DFT results

RbGeP [R3m]; AFQMC; cohesive energy of the solid 3.099 eV/atom
Cs3Ag2Br [P4/mmm]; SevenNet-l3i5 (machine-learned potential) (remark: without LO-TO splitting); highest Γ-point phonon frequency 75 cm^-1